Relaxed structures from a DFT study of interstitial O near the interface of SiO2 on Si3N4

They can include metastable forms and reference structures, such as a clean host or a free molecule. Learned potentials proposed many of the starting structures, and made any amorphous part.

A periodic cell (H22N162O151Si194, charge +2), relaxed in HSE06:
529
Lattice="11.3 11.3 0 -11.3 11.3 0 0.0291 0.0511 25.4063" pbc="T T T"
O 8.414 8.932 0.002
O -4.986 10.148 0.135
O 6.209 10.104 0.134
Si -4.425 8.628 0.236
Si 6.887 8.606 0.229
Si 3.188 9.53 0.194
O -2.284 5.892 0.339
N 1.787 6.411 0.301
Si -8.072 9.736 0.306
O -0.771 10.586 0.3
O 10.577 10.576 0.285
N -0.581 7.85 0.424
O -2.294 17.217 0.363
N 1.805 17.773 0.376
N -0.578 19.168 0.434
Si -1.579 2.251 0.61
Si -1.653 13.577 0.695
O 5.047 5.897 0.795
N 4.198 8.288 0.779
N -7.09 8.377 0.807
N 1.667 9.199 0.834
O 5 17.236 0.778
O -0.138 2.935 0.894
N 1.697 20.563 0.89
Si 1.217 1.99 1.032
O 3.719 10.967 0.98
O -0.195 14.256 0.98
Si 6.159 16.148 1.036
N -7.508 11.147 1.094
Si 1.169 13.339 1.064
Si -5.123 16.06 1.08
N -2.91 3.101 1.217
Si 3.523 3.808 1.314
Si -5.776 10.911 1.283
Si 5.562 10.898 1.323
N -2.985 14.409 1.312
Si 3.485 15.155 1.341
Si -1.293 6.593 1.401
Si -1.281 17.919 1.411
N -5.004 12.329 1.634
N 6.333 12.32 1.6
N 9.334 12.161 1.747
O -8.693 13.819 1.662
O 2.61 13.81 1.689
N -6.172 14.798 1.73
N 5.122 14.845 1.665
N -4.662 7.958 1.822
N 6.632 7.978 1.834
Si 10.684 11.116 1.844
N -2.008 12.188 1.815
Si 1.521 6.067 1.925
Si -0.679 11.129 1.855
N -0.103 5.473 1.986
Si 7.881 12.906 1.997
N -0.09 16.81 2.018
Si 1.532 17.438 1.994
Si -3.503 12.9 2.086
N 0.722 0.874 2.201
N 0.723 12.155 2.2
N 2.737 4.939 2.312
Si 5.02 8.321 2.341
N -4.147 5.279 2.389
Si -6.252 8.421 2.371
N 2.717 16.244 2.387
N -4.168 16.582 2.434
Si 1.174 9.069 2.514
Si 5.664 13.57 2.626
Si 1.326 20.499 2.581
Si -3.173 3.913 2.726
N 5.064 10.028 2.744
Si 3.524 10.755 2.74
Si -5.758 13.441 2.739
N -0.391 9.736 2.805
N -6.075 10.056 2.798
Si -3.252 15.193 2.83
N -0.298 21.075 2.842
Si -3.894 6.923 2.947
N -2.136 7.104 2.888
H -1.149 9.063 2.88
Si -7.525 11.016 2.89
N -2.142 18.418 2.897
H -1.012 20.363 2.93
N 1.454 7.472 3.032
N 4.16 12.382 3.008
Si -3.888 18.216 2.962
N 1.478 18.849 3.093
N 7.193 13.85 3.325
N -4.202 13.839 3.426
Si -0.294 4.61 3.46
H 3.631 6.831 3.483
N 2.241 10.043 3.485
N -8.897 10.179 3.52
Si -0.324 15.925 3.472
H 3.565 18.288 3.491
N -6.974 12.559 3.64
N 0.899 3.414 3.725
N -1.783 3.852 3.73
N -6.887 7.493 3.683
N 4.395 7.463 3.68
N 0.876 14.714 3.748
Si 0.726 1.682 3.816
Si 2.406 4.22 3.831
Si 0.721 12.983 3.805
N -1.8 15.144 3.766
Si 2.346 15.573 3.919
N 4.51 13.077 3.974
H -1.551 1.89 4.099
H -1.509 13.239 4.141
N -0.827 1.27 4.423
N -0.809 12.57 4.434
Si -1.637 6.712 4.53
Si -1.644 18.03 4.538
N -0.132 5.984 4.64
N -4.48 7.368 4.567
N 6.822 7.39 4.569
N 2.438 5.655 4.702
Si 1.351 6.887 4.708
N -0.14 17.302 4.652
Si 1.327 18.252 4.748
N 2.05 12.38 4.809
N 2.417 17.016 4.757
N -9.329 12.437 4.896
N 3.449 3.516 4.985
N -2.859 5.558 5.094
Si -9.4 10.715 5.104
Si 1.88 10.659 5.102
Si -7.764 13.152 5.109
N -2.867 16.867 5.105
Si -6.061 7.211 5.158
Si 5.247 7.195 5.164
H -3.856 13.753 5.211
H 7.384 13.771 5.207
N 3.261 14.86 5.182
Si -2.281 4.021 5.444
Si 3.364 13.253 5.451
Si -2.27 15.339 5.484
N 0.323 10.425 5.673
N 0.327 21.708 5.666
N -2.036 7.783 5.83
Si -1.025 11.619 5.785
Si 10.287 11.609 5.77
N -2.039 19.092 5.84
Si -3.514 6.849 5.911
Si -3.515 18.163 5.921
Si 3.313 4.978 5.951
N 4.871 5.663 6.012
N -3.217 14.011 5.971
N 8.028 14.028 5.953
Si 3.266 16.379 6.043
N 4.86 16.963 6.024
N 1.865 7.689 6.182
N -8.223 10.145 6.242
N 3.081 10.134 6.218
N 1.841 19.017 6.239
N -2.379 10.689 6.273
N 8.911 10.694 6.268
H -0.453 4.976 6.354
H -5.745 10.662 6.437
H 5.529 10.715 6.422
H -0.479 16.356 6.41
N 5.065 8.283 6.537
N -1.137 4.285 6.639
N -6.241 8.266 6.558
N -7.115 12.831 6.683
N -1.136 15.637 6.683
Si -7.946 8.534 6.814
Si 3.358 8.499 6.787
Si -2.012 9.086 6.886
N 4.129 12.831 6.859
Si -2.01 20.399 6.893
Si -7.016 11.131 6.98
Si 4.262 11.104 7.033
N -0.566 0.854 7.303
N 2.277 5.164 7.35
N -0.555 12.166 7.308
N -4.293 6.555 7.385
Si 0.345 10.646 7.39
N 2.252 16.516 7.433
Si -5.505 16.568 7.431
Si 5.794 16.582 7.44
N -4.303 17.86 7.387
Si 0.353 21.942 7.375
Si -3.827 13.789 7.56
Si 7.464 13.789 7.561
N -5.231 14.845 7.644
Si 1.825 6.784 7.729
N -3.608 9.161 7.725
N 7.685 9.168 7.726
N 6.063 14.849 7.688
Si -3.324 10.898 7.753
Si 7.973 10.904 7.753
Si 1.802 18.139 7.789
Si -4.973 8.134 7.854
Si 6.328 8.136 7.855
N -0.544 9.284 7.938
N -4.504 12.173 7.916
N 6.775 12.174 7.928
N -0.553 20.594 7.949
N -9.67 11.509 8.133
N 1.636 11.51 8.141
Si -6.619 13.847 8.086
Si -1.048 3.787 8.235
Si 4.697 13.892 8.216
N 0.586 3.157 8.257
N 3.164 7.683 8.308
N 0.599 14.463 8.278
Si -1.043 15.102 8.268
N 3.159 19.018 8.345
Si 0.531 1.494 8.407
Si 0.532 12.799 8.429
N -2.374 2.706 8.496
N -2.365 14.016 8.511
Si 1.958 4.062 8.62
N -7.09 10.847 8.703
N 4.207 10.814 8.738
Si 1.949 15.39 8.683
N 4.902 5.543 8.839
N 4.903 16.86 8.848
N 0.578 6.948 8.918
N -8.031 14.391 8.869
N 3.273 14.437 8.955
N 0.558 18.277 8.972
N -2.422 11.165 9.185
N 8.874 11.164 9.184
Si -5.64 11.673 9.239
Si 0.231 8.597 9.292
Si 5.656 11.663 9.266
Si 0.214 19.934 9.321
Si 4.296 7.013 9.437
Si -8.716 10.978 9.435
N -5.677 8.149 9.463
N 5.615 8.144 9.457
Si 2.576 10.964 9.456
Si 4.295 18.33 9.453
N -1.083 4.858 9.57
Si -1.899 12.761 9.592
Si 9.407 12.758 9.585
N -1.081 16.162 9.61
H -6.038 16.279 9.599
H 5.282 16.32 9.617
N -6.206 13.163 9.703
N 5.078 13.141 9.773
N 1.677 9.543 9.859
N 1.673 20.865 9.868
N -0.213 1.268 9.963
N -0.218 12.562 9.972
H -1.932 4.841 10.114
N 1.71 4.837 10.145
Si 0.243 5.737 10.19
H -1.932 16.131 10.152
N 1.686 16.151 10.202
Si 0.229 17.062 10.234
N -4.83 10.649 10.289
N 6.476 10.634 10.294
Si -7.738 13.602 10.41
Si 3.54 13.598 10.475
Si -3.248 11.178 10.679
Si 8.056 11.175 10.681
N -8.898 12.305 10.656
N 2.388 12.292 10.676
Si -5.428 9.143 10.846
Si 5.87 9.13 10.848
N -0.408 8.671 10.877
N -0.409 20.008 10.91
N 3.859 6.493 11.022
H -2.513 7.028 11.031
N -2.865 12.877 10.981
N 8.437 12.874 10.975
N 3.861 17.795 11.038
H -2.504 18.358 11.042
Si 2.925 5.021 11.34
Si 0.647 0.865 11.372
Si 0.631 12.152 11.385
Si 2.917 16.332 11.38
Si 1.158 9.201 11.46
Si 1.171 20.524 11.473
N -7.631 14.779 11.699
N -0.137 6.246 11.822
Si -1.339 7.527 11.76
N 3.643 14.779 11.75
Si -1.34 18.86 11.784
O -4.241 8.749 11.913
O 7.051 8.74 11.922
N -6.824 9.174 11.909
N 4.47 9.167 11.903
N -0.145 17.575 11.86
N -2.588 10.76 12.229
N 8.704 10.758 12.233
Si -7.535 7.643 12.322
Si 3.76 7.634 12.311
N -10.341 10.69 12.275
N 0.935 10.665 12.268
N 2.03 8.007 12.383
N 2.037 19.325 12.397
Si -2.22 12.472 12.494
Si 9.078 12.472 12.492
N -0.518 1.596 12.588
N -0.515 12.895 12.596
O 2.227 5.414 12.764
O 2.227 16.738 12.802
Si 1.146 6.609 12.921
O -5.7 16.042 12.927
O 5.592 16.039 12.938
Si 1.146 17.936 12.948
Si -3.854 9.938 12.998
Si 7.439 9.935 13.004
N -5.203 11.062 13.024
N 6.088 11.059 13.024
Si -6.773 14.835 13.247
N -1.691 8.159 13.309
Si -6.679 10.244 13.314
Si 4.613 10.237 13.308
Si 4.522 14.838 13.283
N -1.704 19.481 13.331
H -1.119 8.972 13.508
O -8.024 11.128 13.512
O 3.261 11.115 13.493
H -1.128 20.287 13.547
O -5.891 13.541 13.577
O 5.4 13.537 13.595
N 4.649 7.053 13.743
O -3.26 12.944 13.669
O 8.032 12.94 13.665
N -6.644 7.058 13.751
Si 1.704 10.739 13.787
Si -9.585 10.757 13.798
Si -5.292 5.966 13.911
O -3.847 6.754 13.877
Si -4.79 12.447 13.949
Si -5.296 17.263 13.911
O -3.852 18.055 13.894
Si 6.503 12.442 13.953
Si 0.112 1.885 14.129
Si 0.12 13.181 14.137
O 1.177 3.087 14.189
O 1.188 14.381 14.202
O 0.831 6.878 14.497
Si -2.889 7.937 14.511
O 0.83 18.207 14.521
Si -2.899 19.242 14.529
O 3.593 3.732 14.599
N -3.722 9.442 14.641
O -10.369 11.875 14.617
O 0.934 11.865 14.611
O 3.598 15.039 14.639
O 1.519 9.418 14.66
N 7.56 9.442 14.652
O 1.53 20.738 14.678
N -6.44 9.548 14.894
N 4.841 9.545 14.89
O -1.056 2.147 15.19
Si -6.777 7.922 15.244
Si 4.511 7.917 15.236
O -1.045 13.448 15.199
O -5.099 5.165 15.316
O -5.113 16.462 15.318
Si 2.241 3.289 15.409
Si 1.526 8.015 15.441
Si 2.24 14.588 15.433
O -4.903 11.832 15.46
O 6.386 11.827 15.463
Si 1.538 19.337 15.463
Si -5.002 10.193 15.622
Si 6.276 10.19 15.627
O 3.043 7.623 15.819
O 3.055 18.936 15.829
O -2.191 7.752 15.95
O -2.189 19.061 15.963
O -8.877 13.178 16.238
O -5.664 7.398 16.326
O 5.626 7.4 16.32
O 2.422 13.171 16.253
O 1.527 4.365 16.442
O 1.522 15.66 16.463
Si -4.968 5.967 16.708
Si -4.974 17.272 16.706
Si -1.061 1.98 16.789
O -0.794 5.797 16.827
Si -1.053 13.272 16.798
O -0.803 17.088 16.838
O 0.81 8.242 16.86
O 0.828 19.549 16.887
Si -2.004 6.784 17.226
O -5.115 9.962 17.232
O 6.145 9.96 17.236
O -2.535 12.813 17.168
O 8.755 12.829 17.165
Si -2.005 18.086 17.234
O 0.093 0.97 17.269
O -3.477 6.093 17.332
O 0.095 12.253 17.272
O -3.483 17.402 17.328
Si 0.207 4.658 17.38
Si -9.603 12.201 17.367
Si 1.699 12.189 17.378
Si 0.202 15.956 17.401
O -0.733 3.366 17.509
O -9.329 10.58 17.486
O 1.977 10.567 17.483
O -0.727 14.654 17.528
O -5.826 16.431 17.748
O 5.474 16.418 17.737
Si 1.225 9.241 18.079
Si 1.224 20.56 18.102
O -6.595 14.084 18.35
O 4.688 14.088 18.39
Si -3.315 13.079 18.544
Si 7.976 13.076 18.545
O -1.647 7.509 18.646
Si -5.449 10.763 18.605
Si 5.836 10.762 18.614
O -4.005 14.544 18.562
O 7.281 14.537 18.588
O -0.189 9.683 18.74
O -6.905 11.451 18.728
O -4.451 11.995 18.725
O 6.844 11.985 18.714
O -9.016 12.871 18.722
O 2.271 12.86 18.74
Si -5.479 15.199 18.715
Si 5.811 15.205 18.73
O -1.643 18.807 18.654
O -0.202 20.998 18.739
O 4.386 11.456 18.77
O 0.599 5.066 18.879
O 0.589 16.373 18.899
Si -7.448 12.932 19.103
Si 3.834 12.935 19.138
O 2.11 8.365 19.151
O 2.1 19.708 19.198
Si -1.323 8.837 19.528
Si -1.319 20.138 19.535
O -2.245 12.809 19.719
O 9.049 12.789 19.712
O -2.729 9.586 19.768
O 8.568 9.575 19.771
O -5.259 9.831 19.924
O 6.037 9.823 19.928
O 3.865 6.532 20.182
O -5.531 15.893 20.169
O 5.753 15.927 20.169
O 3.847 17.871 20.21
Si 2.523 7.426 20.418
Si 0.757 4.936 20.472
Si 0.747 16.263 20.494
Si 2.51 18.771 20.472
O -7.338 13.394 20.646
O 1.861 3.78 20.707
O 3.927 13.397 20.684
O 1.845 15.102 20.741
Si -3.925 9.844 20.844
Si 7.374 9.835 20.843
O 1.338 6.406 20.894
O 1.324 17.732 20.915
O -0.708 8.727 21.043
O -0.698 20.027 21.045
Si 4.86 5.58 21.06
Si 4.85 16.915 21.069
Si -2.331 12.287 21.243
Si 8.967 12.273 21.238
O -0.62 4.513 21.275
O -0.633 15.837 21.294
Si 3.159 3.212 21.48
O -3.63 11.321 21.496
O 7.663 11.31 21.5
Si 3.15 14.543 21.508
O 10.232 11.342 21.614
O -1.063 11.353 21.616
O 2.888 8.417 21.666
O 2.872 19.747 21.728
O 4.006 4.519 21.947
O -5.499 6.529 21.979
O 5.804 6.504 21.976
O -4.021 8.711 22.001
O 7.274 8.696 22
O 8.972 13.686 22.039
O 4.007 15.844 21.955
Si -0.477 9.94 22.114
O -2.322 13.695 22.052
Si -0.472 21.235 22.127
O 1.11 10.228 22.346
Si -1.237 3.524 22.439
O 1.1 21.544 22.384
Si -1.24 14.84 22.454
Si 6.839 7.377 22.84
O -8.614 13.712 22.777
O 2.691 13.776 22.835
Si -4.477 7.403 22.857
Si 2.167 9.146 22.885
O -0.003 2.647 22.991
Si -9.117 9.198 22.967
O 0.003 13.974 23.005
O -3.192 6.49 23.26
O -3.185 17.769 23.265
O -1.154 9.434 23.492
O -1.194 20.725 23.484
Si 1.434 2.876 23.646
O -1.945 4.32 23.67
O 1.489 4.556 23.729
O 1.282 8.085 23.743
Si 1.423 14.253 23.674
O -1.936 15.619 23.703
O 1.451 15.929 23.759
O 1.283 19.435 23.812
O 3.705 6.501 23.994
O 3.222 9.755 23.998
O 3.671 17.851 24.014
O -8.085 9.826 24.065
Si -2.944 5.359 24.398
N -5.172 7.784 24.384
N 6.152 7.758 24.383
Si -2.941 16.653 24.426
Si 2.569 5.443 24.55
Si 2.532 16.82 24.588
H -1.684 1.807 24.653
H -1.727 13.157 24.726
O 1.556 1.83 24.882
O 1.527 13.206 24.92
O -4.362 4.769 24.985
O -4.349 16.046 25.01
Si 4.759 7.086 25.096
Si -6.589 7.185 25.119
Si -1.336 9.266 25.076
Si -1.321 20.57 25.075
O 3.41 4.211 25.172
O 3.331 15.549 25.21
Si 1.047 7.906 25.32
O -2.846 8.897 25.377
Si 1.085 19.293 25.401
